First-principles data

Q: What does RPBE ΔSCF on r2SCAN+rVV10 geometries give for a surface Ir atom (bonded to 9 Ir, and to C of the adsorbate; 0.2 Å above the adsorbate-free surface's top heavy atom; one of 2 alike) beside intact adsorbed aniline on bare Ir(111) (coverage 0.98 per nm²) (remark: its lab check passed, but had no case like this)?
A: The core-level Ir 4f7/2 binding energy (from the Fermi level, calibrated to one measured line) is 60.42 eV and the core-level Ir 4f7/2 binding-energy shift (relative to the substrate's own line) is -0.39 eV.